First-principles data

With r2SCAN shifted to the HSE06 gap, we obtain for K3Mg2NaSn2 in Pm a refractive index at 589 nm (along b) of 3.08, a refractive index at 589 nm (at 28° from c) of 3.49 and a refractive index at 589 nm (at 17° from a) of 2.83.